First-principles data

crystal & space group & system & theory & remark & result \\
\hline
an extra Mo atom in amorphous sp²-bonded BN & - & mean over cells' lowest sites & HSE06 on r2SCAN geometries & not checked against measurements; the glass is a bond-switching model; the guest binds to a flaw of the glass in some cells; inside a band & charge-state transition level (2+/3+) referenced to the VBM -0.69 eV \\
the gas-phase ligand exchange RhF6 + In(CH3)3 → Rh(CH3)F5 + In(CH3)2F & - & - & PW6B95-D3(BJ)//ωB97X-D3(BJ) & not checked against measurements; DFT didn't confirm the whole path & relative enthalpy of the transition state at 298 K, quartet path, step 2/2, versus separated reactants -342.3 kJ mol⁻¹ \\
amorphous In-Ga-Zn oxide (In:Ga:Zn = 10:1:1) & - & Zn atom (bonded to 4 O; 3.83 Å from the defect) at interstitial H (charge -1; as H on metal; nearest metals In at 1.9 Å, In at 2.0 Å, Zn at 2.5 Å, In at 3.0 Å and In at 3.6 Å) & r2SCAN & such values missed their lab check; a learned potential made the glass; usually not the lowest form at this charge & C_Q (e²qQ/h) of ⁶⁷Zn 19.6 MHz; electric field gradient asymmetry parameter 0.68 \\
Ti & #194 & N_i migration, highest saddle point along the three-dimensional migration path, N with 5 Ti in its first coordination shell & r2SCAN & - & energy ħω of the lower of the two N modes transverse to the diffusion path (frozen lattice) 50 meV; ħω of N (stiffer of two modes perpendicular to the path, fixed host) 83 meV \\
non-polar orthorhombic (Pbcn) HfO2 with C on 3.12% of the anion sites and compensating vacancies on 3.12% of the O sites & - & relaxed lattice, Hf32C2O60 simulation cell & r2SCAN+rVV10 & - & average Bader charge of Hf 2.69 e; average Bader charge of O -1.37 e; average Bader charge of C -1.97 e \\
amorphous ZrO2 on an amorphous Al2O3 substrate & - & O atom (bonded to 3 Zr at 2.07 to 2.19 Å; 1.6 Å from the defect's centre; 2.6 Å into the amorphous ZrO2 from the interface) at an O vacancy (charge +2; 4.1 Å into the amorphous ZrO2 from the interface) in a stack & r2SCAN ΔSCF on HSE06 geometries & atoms' shifts narrowly missed their lab check; one small model of the interface; includes a wider rearrangement of the stack & O 1s binding energy shift relative to the average inside the defect-free amorphous ZrO2 0.61 eV \\
bare monoclinic HfO2(001) & - & surface Hf atom (bonded to 5 O, and to O of the adsorbate; 0.8 Å below the adsorbate-free surface's top heavy atom) beside intact adsorbed H2O, coverage 0.95 per nm² & HSE06 ΔSCF on r2SCAN+rVV10 geometries & its lab check passed, but had no case like this; the surface is metastable, as it has a lower form; its calibration, in a metal, may not carry over; at best metastable, as a reacted form is lower; less sure for a transition metal in a compound & Hf 4f7/2 core ionization energy (relative to the vacuum level of the surface with no adsorbate, calibrated using one experimental peak) 22.26 eV \\
Al3Sc & Pm-3m & randomly placed Ar atoms on Sc sites, 5.8 per 100 lattice sites, or 23% of the Sc sites & LDA on PBEsol geometries & many defects may have changed form on relaxing & electronic density of states at the Fermi energy, N(E_F) 0.35 states/(eV atom) \\
fluorinated m-ZrO2(001) with 7.5 bridging F/nm² & - & Si atom (in C3H9Si; bonded to 3 C, and to O of the surface) of reacted SiMe3Cl (split into C3H9Si (on O) and Cl (on Zr)), adsorption density 0.93 nm⁻² & PBEsol ΔSCF on r2SCAN+rVV10 geometries & its lab check passed, but had no case like this; other products may be lower & Si 2p3/2 core ionization energy (relative to the vacuum level of the surface with no adsorbate, calibrated using one experimental peak) 106.17 eV \\
gas-phase ion-pair formation e⁻ + TeH(NEt2) → TeH⁻ + NEt2⁺ (rearranged) + e⁻ & - & - & PBE0-D3(BJ)//ωB97X-D3(BJ) & not checked against measurements & thermochemical onset at 0 K 4.74 eV \\
antiparallel ZnBr2/ZrSe2 heterobilayer (CdI2-type ZnBr2 on top) in AbC AcB stacking & - & atomic planes listed from the bottom, A/B/C for anions, layers strained to share one in-plane unit cell & rev-vdW-DF2 & not checked against measurements & energy of the valence band top measured from the vacuum level above -5.594 eV; conduction band edge with respect to the vacuum level above the slab -5.210 eV \\
diamond (C) & - & Au_C defect, charge +2, spin 1/2, about C3v symmetry, nucleus: Au with 7 C at 1.89 to 2.54 Å, part of the defect, 1.89 Å from the atom with the most spin & PBEsol on HSE06 geometries & - & local spin population from Voronoi analysis 0.165 electrons \\
reaction Cu(hfac)(cod)* → Cu(CF3C(O)CC(CF3)O)(cod)* + H* on Al-terminated θ-CuAl2(001) precovered with 15.9 Al per nm² & - & 1.83 nm² cell, cod: 1,5-cyclooctadiene, hfac: hexafluoroacetylacetonate & RPBE//rev-vdW-DF2 & the surface itself rearranges & intrinsic activation energy of the surface step, from the adsorbed reactant 2.69 eV; energy of the activated complex relative to the reactant in the gas phase 1.83 eV \\
H interstitial at SiO2/polar Al0.25Ga0.75N interfaces & - & 0.0 Å into the amorphous SiO2 from interface 2, the N face, (000-1), of Al0.25Ga0.75N against SiO2, bonded to 1 O at charge +1, bonded to 1 N at charge -1 & TASK & one site in one model; shallow levels aren't counted; the H stays a proton, with its electrons on the stack's own atoms; its depth differs with its charge & most stable defect charge state with the Fermi energy at the valence-band maximum of Al0.25Ga0.75N 1 e; charge state with the lowest formation energy for E_F at the CBM of Al0.25Ga0.75N -1 e \\
monolayer of SnS-type Pb2STe whose upper sublayer holds Pb and S and whose lower sublayer holds Pb and Te & - & structure relaxed starting from a polar configuration & r2SCAN & not checked against measurements & Z_eff per metal atom over its polar displacement 4.0 e \\
regular Si-Si bond near the SiO2/Si0.5Ge0.5(001) interface with Si0.5Ge0.5 strained to Si & - & 1.6 Å into the Si0.5Ge0.5 from interface 1, total charge 0, reaction: Si-Si + NH3 → Si-NH2 + H-Si & r2SCAN+rVV10 & one path at one site in one model; an end point may not be fully relaxed; the start differs between HSE06 and r2SCAN; not checked against measurements & forward barrier height 2.41 eV; E_FS − E_IS 0.71 eV \\
self-trapped holes (a peroxide at charge +2) in amorphous In-Ga-Zn oxide (In:Ga:Zn = 4:1:1) & - & on atoms within a few Å of an O site at the top of the valence band, originally bonded to Ga at 1.83 Å, Zn at 1.94 Å, Zn at 2.10 Å, In at 2.17 Å & r2SCAN & a learned potential made the glass; not checked against measurements, and a related check on crystals missed; a single hole may be bound too weakly; one site in one model; the holes would rather be in the valence band & charge-state transition level (0/+) under the CBM 1.32 eV; charge-state transition level (0/+) referenced to the VBM -0.17 eV \\
a-In-Zn-O (cation ratio In:Zn = 2:1) & - & O atom (bonded to 4 In at 2.14 to 2.34 Å), undefected host, quenched structure no. 5 & HSE06 on r2SCAN geometries & such values missed their lab check; a learned potential made the glass & NQCC C_Q for ¹⁷O 2.59 MHz \\
BN & #216 & Cr_B defect, charge -1, spin 2, about Cs symmetry, nucleus: B with 4 N at 1.50 to 1.59 Å, 2.59 Å from the atom with the most spin & r2SCAN on HSE06 geometries & in a test radical the isotropic part was over 25% off the all-electron value & isotropic hyperfine parameter a for ¹¹B 2.89 MHz; ¹¹B anisotropic hyperfine constant b (A∥ = a + 2b) 1.22 MHz \\
gaseous NiMe2 & - & name: dimethylnickel & binary-encounter-Bethe (BEB) theory on G0W0 levels//ωB97X-D3(BJ) & not checked against measurements; a ground state's spin is unsure & maximum total electron-impact ionization cross section 9.82 Å²; electron impact energy at maximum σ_ion 90 eV \\
Nb(OH)F4 + H2O → Nb(OH)2F3 + HF (gas-phase protonolysis) & - & - & ωB97X-D3(BJ) & - & entropy of reaction at 298 K and 1 bar -5.6 J/(mol K); ZPE correction to ΔH_rxn -3.3 kJ mol⁻¹ \\
alpha-quartz SiO2 & - & Hf_Si–Sn_Si, charge -1, spin 1/2, about C1 symmetry, nucleus: O with 2 Si at 1.61 to 1.62 Å, 3.14 Å from the atom with the most spin & HSE06 & a lower, rearranged state exists & ¹⁷O isotropic hyperfine coupling constant -40.4 MHz; electron–nuclear dipolar coupling constant T for ¹⁷O (A∥ = A_iso + 2T) -4.01 MHz; eQV_zz/h at the ¹⁷O nucleus -5.70 MHz; asymmetry parameter η 0.16; local spin population from Voronoi analysis 0.063 electrons; site-projected net spin of s character (PAW sphere) 0.004 electrons \\
saddle point for O migration into the Ru(0001) surface & - & 15.7 O/nm² (9/cell), weakest-bound adatom, surface ↔ subsurface (≤ 2.15 Å deep), most stable site of each, rest on the surface & rev-vdW-DF2 & - & height of the oxygen atom over the uppermost atoms of the pristine surface -0.74 Å; O–Ru NN distance 1.86 Å; shortest distance from this oxygen atom to another oxygen atom of the layer 3.19 Å; O Bader charge -0.95 e \\
amorphous Mo2C with one Mo atom replaced by V & - & mean value over the sites sampled & RPBE on r2SCAN geometries & not checked against measurements; a learned potential made the glass; sites were chosen for an easy hop of the host's atom & binding energy to a neighboring Mo vacancy (positive = attractive) -0.11 eV; vacancy-mediated migration barrier into an adjacent Mo vacancy 0.68 eV; difference in vacancy-mediated diffusion activation energy from Mo self-diffusion, taken as barrier difference less vacancy binding energy -0.03 eV \\
Ti on Si's site near the interface of pseudomorphic Si0.75Ge0.25 on Si(001) & - & 2.0 Å into the Si from interface 1, at a site bonded to 4 Si & HSE06 & one site in one model & E(0/-1) − E_V, with E_V of Si0.75Ge0.25 0.65 eV; depth of the (0/-1) level below the Si0.75Ge0.25 conduction band minimum 0.26 eV; Fermi energy relative to the Si VBM at which charge states 0 and -1 are equally stable 0.91 eV; E_CBM(Si) − ε(0/-1) 0.22 eV \\
perovskite-type KTaO3 in which niobium replaces 6 of the tantalum atoms in 8 formula units & - & single SQS realization, lattice and atoms fully relaxed at zero pressure, Cm, axes a_pc ≤ b_pc ≤ c_pc & PBEsol & not checked against measurements; one mode may be slightly unstable & cell length a 3.996 Å; b 3.996 Å; lattice constant c 4.005 Å; V/Z 63.95 Å^3; average cation–anion–cation bond angle between linked octahedra 173.2 °; greatest deviation of any interaxial angle from 90° 0.1 ° \\
bcc Mo symmetric tilt Σ9 (114)/[1-10] GB with Li solute & - & solute concentration at the boundary of 1 atom/0.84 nm² & RPBE & the same calculation in r2SCAN missed its lab check & lowest segregation energy, referenced to a substitutional site in bulk Mo (negative values favour segregation) -0.61 eV \\
hexagonal GaN & - & As_N–Ca_Ga, charge 0, spin 1/2, about C3v symmetry, nucleus: Ca with 4 N at 2.19 to 2.50 Å and 1 As at 2.63 Å, part of the defect, 2.63 Å from the atom with the most spin & PBEsol on HSE06 geometries & - & calcium-43 NQCC -6.26 MHz; local spin population from Voronoi analysis 0.082 electrons \\
a-Ga-Zn-O (cation ratio Ga:Zn = 1:1) & - & H atom (neighbours Zn at 1.59 Å (which has 3 O), Ga at 2.14 Å (4 O); nearest O at 2.42 and 2.49 Å) at interstitial H (charge -1; as H on metal; nearest metals Zn at 1.6 Å, Ga at 2.1 Å, Ga at 2.4 Å, Zn at 3.0 Å and Zn at 3.1 Å) & HSE06 on r2SCAN geometries & such values missed their lab check, which had only other elements; a learned potential made the glass; usually not the lowest form at this charge & C_Q (e²qQ/h) of ²H 0.071 MHz; electric field gradient asymmetry parameter 0.20 \\
cleavage of adsorbed BHOC(CF3)(CHC(CF3)(O)) into surface-bound hexafluoroacetylacetonate and BH on the (100) face of iridium & - & hfac: hexafluoroacetylacetonate & harmonic transition-state theory on r2SCAN+rVV10//rev-vdW-DF2 & the same calculation in rev-vdW-DF2 missed its lab check on barriers & decadic logarithm of the forward rate coefficient in s⁻¹ at 200 °C 6.5; decadic logarithm of the forward rate coefficient in s⁻¹ at 300 °C 7.6; decadic logarithm of the forward rate coefficient in s⁻¹ at 400 °C 8.4; log10 of the reverse rate constant in s⁻¹ at 300 °C, per site at unit coverages 2.1 \\
the reaction Al(Me-amd)(CH3)* → Al(CH3)* + Me-amd* on Co(0001) & - & Me-amd: N,N'-dimethylacetamidinate & optB88-vdW//rev-vdW-DF2 & this method puts whole depositions too far uphill & Δ_rE for separately adsorbed species 0.28 eV \\
diamond-cubic Ge & - & C_Ge–N_Ge, at the measured lattice, charge -2, spin 1/2, about C1 symmetry, nucleus: Ge with 4 Ge at 2.45 to 2.48 Å, 4.32 Å from the atom with the most spin & HSE06 & probably depends on the cell's size & local spin population from Voronoi analysis 0.036 electrons; site-projected net spin of s character (PAW sphere) 0.003 electrons; p contribution to the site's PAW-sphere spin magnetisation 0.020 electrons; N_d↑ − N_d↓ in the atom's PAW sphere 0.001 electrons \\